First-principles data

r²SCAN run on a-InZnO (In:Zn = 5:1), In atom (bonded to 6 O at 2.10 to 2.47 Å), defect-free quenched configuration #7 (remark: such values missed their lab check, which had only other elements; a learned potential made the glass) finished: quadrupole coupling C_Q of ¹¹⁵In = 160 MHz, field-gradient asymmetry η = 0.17